Relaxed structures from a DFT study of Zn on Ga's site next to a vacancy of As in GaAs (F-43m)

They can include metastable forms, forms that only their symmetry keeps from distorting, and reference structures, such as a clean host or a free molecule. Many lattices were held, and may come from another functional. Learned potentials proposed many of the starting structures, and made any amorphous part.

A supercell with the defect (107 As, 107 Ga and 1 Zn atoms, charge -1, net moment 1 μB), relaxed in HSE06:
215
Lattice="0 0 -17.0037 17.0042 0 0 0 -17.0043 0" pbc="T T T"
Ga 2.834 -14.183 -16.992
Ga 8.481 -8.501 -16.989
Ga 5.697 -5.644 -16.976
Ga 8.511 -2.825 -17.002
As 1.607 -9.869 -15.783
As 1.416 -15.599 -15.578
As 7.086 -15.592 -15.585
As 12.764 -15.577 -15.589
As 9.917 -12.754 -15.589
As 4.266 -12.749 -15.616
As 15.604 -12.731 -15.591
As 7.065 -9.939 -15.607
As 12.755 -9.919 -15.591
As 4.275 -7.119 -15.648
As 9.916 -7.087 -15.585
As 15.609 -7.098 -15.605
As 1.425 -4.259 -15.599
As 12.758 -4.263 -15.59
As 7.103 -4.223 -15.569
As 4.251 -1.419 -15.586
As 9.932 -1.411 -15.585
As 15.588 -1.424 -15.589
Ga 0.112 -8.523 -14.284
Ga 0.005 -14.163 -14.175
Ga 5.667 -14.164 -14.183
Ga 11.34 -14.164 -14.171
Ga 2.843 -11.323 -14.233
Ga 8.49 -11.338 -14.181
Ga 14.181 -11.332 -14.174
Ga 5.683 -8.501 -14.191
Ga 11.335 -8.507 -14.173
Ga 2.845 -5.706 -14.217
Ga 8.506 -5.666 -14.165
Ga 14.185 -5.684 -14.179
Ga 0.006 -2.843 -14.177
Ga 5.67 -2.825 -14.161
Ga 11.344 -2.839 -14.171
Ga 2.834 -0.005 -14.165
Ga 8.505 0 -14.166
Ga 14.175 0.001 -14.174
As 4.253 -15.586 -12.755
As 9.921 -15.583 -12.75
As 15.59 -15.584 -12.757
As 7.083 -12.755 -12.754
As 1.429 -12.731 -12.78
As 12.759 -12.745 -12.753
As 4.255 -9.921 -12.777
As 9.915 -9.922 -12.757
As 15.643 -9.905 -12.812
As 1.433 -7.1 -12.778
As 7.088 -7.087 -12.756
As 12.757 -7.091 -12.758
As 4.253 -4.275 -12.778
As 15.59 -4.258 -12.76
As 1.418 -1.425 -12.753
As 12.756 -1.416 -12.754
As 9.925 -4.252 -12.747
As 7.087 -1.412 -12.74
Ga 2.837 -14.155 -11.352
Ga 0.008 -11.33 -11.354
Ga 14.196 -8.51 -11.363
Ga 0.007 -5.684 -11.355
Ga 2.838 -2.853 -11.352
Ga 0.003 -17.002 -11.34
Ga 5.666 -16.998 -11.327
Ga 8.501 -14.165 -11.332
Ga 14.174 -14.168 -11.337
Ga 5.664 -11.33 -11.345
Ga 11.336 -11.333 -11.337
Ga 2.846 -8.513 -11.349
Ga 8.499 -8.507 -11.338
Ga 5.668 -5.677 -11.34
Ga 11.339 -5.676 -11.333
Ga 8.501 -2.84 -11.328
Ga 14.173 -2.838 -11.34
Ga 11.336 0 -11.335
As 1.418 -15.574 -9.93
As 7.082 -15.577 -9.908
As 12.753 -15.584 -9.919
As 4.25 -12.747 -9.92
As 9.919 -12.745 -9.914
As 15.591 -12.744 -9.927
As 1.42 -9.919 -9.924
As 7.081 -9.919 -9.917
As 12.751 -9.912 -9.921
As 4.25 -7.09 -9.921
As 9.913 -7.091 -9.915
As 15.59 -7.09 -9.928
As 1.416 -4.259 -9.932
As 7.082 -4.263 -9.913
As 12.752 -4.252 -9.92
As 4.251 -1.433 -9.925
As 9.918 -1.416 -9.916
As 15.587 -1.415 -9.924
Ga 0.005 -14.159 -8.5
Ga 5.666 -14.154 -8.488
Ga 11.335 -14.168 -8.498
Ga 2.835 -11.332 -8.495
Ga 8.499 -11.332 -8.491
Ga 14.165 -11.333 -8.507
Ga 0.002 -8.504 -8.504
Ga 5.656 -8.512 -8.492
Ga 11.309 -8.51 -8.477
Ga 2.832 -5.67 -8.508
Ga 8.492 -5.685 -8.487
Ga 14.165 -5.676 -8.507
Ga -0.001 -2.838 -8.511
Ga 5.662 -2.849 -8.494
Ga 11.332 -2.838 -8.499
Ga 2.833 0 -8.519
Ga 8.498 0.001 -8.497
Ga 14.17 0.002 -8.502
As 4.25 -15.594 -7.094
As 9.914 -15.583 -7.082
As 15.583 -15.579 -7.088
As 1.421 -12.75 -7.074
As 7.081 -12.73 -7.068
As 12.745 -12.744 -7.081
As 4.243 -9.919 -7.068
As 15.582 -9.919 -7.089
As 1.412 -7.076 -7.094
As 7.066 -7.098 -7.063
As 12.744 -7.09 -7.082
As 4.246 -4.268 -7.072
As 9.912 -4.258 -7.082
As 15.578 -4.251 -7.094
As 1.411 -1.41 -7.098
As 7.082 -1.424 -7.084
As 12.748 -1.415 -7.085
As 9.86 -9.905 -7.03
Ga 11.332 -17.002 -5.665
Ga 17.002 -16.998 -5.67
Ga 2.854 -14.169 -5.66
Ga 8.496 -14.162 -5.663
Ga 14.171 -14.159 -5.663
Ga 0.009 -11.311 -5.659
Ga 11.317 -11.33 -5.661
Ga 2.821 -8.485 -5.661
Ga 14.168 -8.504 -5.665
Ga 11.317 -5.684 -5.661
Ga 16.997 -5.664 -5.674
Ga 2.83 -2.825 -5.679
Ga 8.495 -2.843 -5.662
Ga 14.161 -2.838 -5.669
Ga 5.669 -0.001 -5.668
Ga 5.666 -11.32 -5.625
Ga 8.388 -8.522 -5.557
Ga 5.651 -5.696 -5.633
As 1.415 -15.584 -4.252
As 7.093 -15.598 -4.251
As 1.416 -9.883 -4.251
As 15.578 -7.077 -4.256
As 12.74 -4.259 -4.252
As 1.398 -4.224 -4.269
As 4.249 -1.418 -4.254
As 9.919 -1.425 -4.25
As 15.573 -1.41 -4.256
As 12.741 -15.574 -4.25
As 4.286 -12.772 -4.248
As 15.598 -12.75 -4.248
As 9.892 -12.731 -4.239
As 12.748 -9.919 -4.248
As 4.233 -7.111 -4.204
As 9.894 -7.1 -4.235
As 7.073 -4.258 -4.243
As 6.888 -9.868 -4.063
Zn 2.653 -11.529 -3.016
Ga 2.802 -5.651 -2.865
Ga 0.007 -14.169 -2.813
Ga 5.68 -14.181 -2.834
Ga 11.32 -14.155 -2.831
Ga 8.439 -11.323 -2.827
Ga 14.178 -11.333 -2.834
Ga 0.005 -8.485 -2.845
Ga 11.323 -8.513 -2.822
Ga 8.456 -5.705 -2.824
Ga 14.165 -5.67 -2.837
Ga 11.32 -2.853 -2.83
Ga 5.658 -2.838 -2.826
Ga 16.993 -2.825 -2.837
Ga 2.832 0 -2.836
Ga 8.507 -0.005 -2.834
Ga 14.154 0 -2.835
Ga 5.269 -8.572 -2.438
As 4.25 -15.593 -1.418
As 9.917 -15.586 -1.415
As 15.578 -15.594 -1.418
As 1.419 -12.772 -1.381
As 7.057 -12.748 -1.401
As 12.752 -12.747 -1.418
As 9.895 -9.922 -1.413
As 15.603 -9.92 -1.424
As 1.464 -7.111 -1.435
As 7.025 -7.118 -1.394
As 12.751 -7.09 -1.418
As 4.248 -4.263 -1.42
As 9.895 -4.274 -1.415
As 15.6 -4.268 -1.422
As 1.414 -1.418 -1.419
As 7.086 -1.419 -1.417
As 12.747 -1.433 -1.417
Ga 3.232 -8.573 -0.4
Ga 5.559 -11.236 -0.11
Ga 11.345 -16.998 -0.002
Ga 8.489 -14.164 0
Ga 14.183 -14.154 -0.002
Ga 0.044 -11.32 -0.001
Ga 11.327 -11.33 -0.004
Ga 14.18 -8.512 -0.012
Ga 0.034 -5.697 -0.016
Ga 11.332 -5.676 0
Ga 2.842 -2.838 -0.01
Ga 14.178 -2.849 -0.006
Ga 0 -0.002 0.001
Ga 5.667 -0.001 -0.002
